rev-vdW-DF2 gives Rh(acac)(CO)2 adsorbed on Al/Rh-terminated RhAl(110) (acac: acetylacetonate) a vibrational zero-point energy change accompanying adsorption of -0.06 eV, a Bader charge on the adsorbate (net) of -1.33 e, an adsorbate-induced work function change, one adsorbate per 1.77 nm² of -0.29 eV and a highest harmonic wavenumber of the adsorbate of 3052 cm^-1.

rev-vdW-DF2 predicts that AlH(CH3)2 adsorbed on Al/Co-terminated CoAl(110) (remark: some starts fell apart, so it may be short-lived) has a vibrational zero-point energy change accompanying adsorption of 0.02 eV, a Bader charge on the adsorbate (net) of 0.19 e, an adsorbate-induced work function change, one adsorbate per 0.91 nm² of -0.01 eV and a highest harmonic wavenumber of the adsorbate of 2985 cm^-1.

rev-vdW-DF2 predicts that Al(CH3CH(CH2)CH3)2Cp adsorbed on Al/Ni-terminated NiAl(110) (remark: some starts fell apart, so it may be short-lived) has a vibrational zero-point energy change accompanying adsorption of -0.05 eV, a Bader charge on the adsorbate (net) of -0.10 e, an adsorbate-induced work function change, one adsorbate per 1.64 nm² of -0.38 eV and a highest harmonic wavenumber of the adsorbate of 3136 cm^-1.

rev-vdW-DF2 predicts that BF₃/Rh(211) has a vibrational zero-point energy change accompanying adsorption of 0.01 eV, a Bader charge on the adsorbate (net) of -0.07 e, an adsorbate-induced work function change, one adsorbate per 1.07 nm² of -0.11 eV and a highest harmonic wavenumber of the adsorbate of 1399 cm^-1.